Simulation summary

compound & case & functional & remark & result \\
\hline
β-Si3N4(0001) with 6.0 × 10^14 cm⁻² NH2 and 6.0 × 10^14 cm⁻² NH & etch step (*N)Si(OH)3 + HF(g) → *NH + SiF(OH)3(g) (HF breaking the last Si-N back bond; once the site has reacted with 2 H2O), 1.50 nm² cell & RPBE//r²SCAN+rVV10 & r2SCAN+rVV10 missed its lab check on barriers; a higher saddle may lie on the way; a lower path may exist & energy barrier from the adsorbed state 1.35 eV; E_TS − E_separated reactants 0.77 eV; reverse barrier from the adsorbed products 2.46 eV \\
OH-terminated amorphous HfO2 (6.7 OH nm⁻²) & reaction O-H* + Hf(OtBu)4 → O-Hf(OtBu)3* + tBuOH (Hf(OtBu)4 = tetrakis(tert-butoxo)hafnium) at a full inhibitor layer of bis(dimethylamino)dimethylsilane (bound by SiMe2(NMe2)2 + H* → SiC4H12N* + C2H7N; 1.7 per nm²), 1.19 nm² cell & optB88-vdW//r²SCAN+rVV10 & not checked against measurements; a higher saddle may lie on the way; a surface atom is drawn up, over an unknown barrier; an unconfirmed saddle; crowded by its periodic images; one patch of a glass that a learned potential made & reaction barrier from the adsorbed state 1.63 eV \\
(111) surface of silicon with every outermost atom terminated by a single hydrogen atom & etch step (*Si)SiF3 + HCl(g) → *SiH + SiClF3(g) (HCl breaking the last Si-Si back bond), 1.15 nm² cell & RPBE//r²SCAN+rVV10 & r2SCAN+rVV10 missed its lab check on barriers & activation energy E_a with respect to the adsorbed reactant state 1.90 eV; energy of the transition state with respect to the infinitely separated reactants 1.94 eV; reverse barrier from the adsorbed products 2.64 eV; overall activation energy (maximum energy rise from any state to any later state, desorption included) 1.94 eV \\
α-cristobalite SiO2(101) with 4.9 single silanols per nm² & reaction O-TaCl4* + Si2H6 → O-TaHCl3* + SiH2(SiH3)Cl (ligand swap with a co-reactant; following O-H* + TaCl5 → O-TaCl4* + HCl; the grafted Ta is bonded to one O and one OH of the surface), 1.63 nm² cell & HSE06-D3(BJ)//r²SCAN+rVV10 & not checked against measurements & energy barrier measured from the adsorbed state 1.02 eV; E_TS − E(separated reactants) 0.41 eV; reverse barrier from the adsorbed products 0.39 eV; overall activation energy, largest rise from any state to a later one, with desorption included 1.12 eV \\
Si0.5Ge0.5(100)-(2×1), with one H on each dimer atom & etch step H2O2(g) → H2O (near the surface, with no covalent bond to it) + O (on the site's own Si and its neighbour Ge), with the surface's Si-Ge (the named bond) parted (the first reaction of H2O2 near the Si-Ge dimer bond of (*Ge)(*GeH)(*Si)SiH), at a site where one Si atom starts bonded to H at 1.49, Si at 2.36, Ge at 2.40, Ge at 2.45 Å, 1.22 nm² cell & HSE06-D3(BJ)//r²SCAN+rVV10 with a ωB97M-V cluster correction & r2SCAN+rVV10 missed its lab check on barriers; another bond may react more easily; one random arrangement of the alloy & energy barrier from the adsorbed state 1.32 eV; E_TS − E_separated reactants 1.08 eV; E_b,rev 5.91 eV; largest cumulative energy rise between any state and a later one on the reaction pathway 1.32 eV \\
bare TiN(100) surface & reaction [C4H9S]* + Ru(chd)(CO)3 → [C4H9S]Ru(chd)(CO)2* + CO (Ru(chd)(CO)3 = tricarbonyl(1,3-cyclohexadiene)ruthenium) at a full inhibitor layer of butanethiol (bound by BuSH → C4H9S* + ½ H2; 5.6 per nm²), 1.78 nm² cell & optB88-vdW//r²SCAN+rVV10 & not checked against measurements; from a constrained structure, not a true saddle; its electronic state is in doubt; the reference layer relaxed to a lower form & reaction barrier from the adsorbed state 5.75 eV \\
Ge(100)-2×1 with both atoms of every dimer capped by a single H & reaction Ge-H* + SiMe3(NMe2) → Ge-SiMe3* + HNMe2 (ligand exchange on a hydrogen-ended surface), 1.28 nm² cell & ωB97M-V//r²SCAN+rVV10 & not checked against measurements & energy barrier measured from the adsorbed state 0.93 eV; E_TS − E(separated reactants) 0.42 eV; reverse barrier from the adsorbed products 0.86 eV; overall activation energy, largest rise from any state to a later one, with desorption included 0.93 eV \\
amorphous Ta2O5 with a surface OH concentration of 4.7 per nm² & reaction O-H* + TaCl5 → O-TaCl4* + HCl (first ligand exchange), 1.27 nm² cell & ωB97M-V//r²SCAN+rVV10 & r2SCAN+rVV10 missed its lab check on barriers; one patch of a glass that a learned potential made; other bonds change too & energy barrier measured from the adsorbed state 0.67 eV; E_TS − E(separated reactants) -1.93 eV; reverse barrier height with respect to an intermediate 0.07 eV; overall activation energy, largest rise from any state to a later one, with desorption included 1.00 eV \\
otherwise H-terminated 4H-SiC(000-1) & reaction H(g) + CH3* → CH4(g) (abstraction by a radical) at a surface C atom, a neighbouring C bears H, 0.98 nm² cell & HSE06-D3(BJ)//r²SCAN+rVV10 & r2SCAN+rVV10 missed its lab check on barriers & reaction barrier with respect to the adsorbed initial state 1.14 eV; barrier height measured from the separated reactants 1.14 eV; reverse barrier from the adsorbed products 2.18 eV; overall activation energy (maximum energy increase from any state to any later state, including desorption) 1.14 eV \\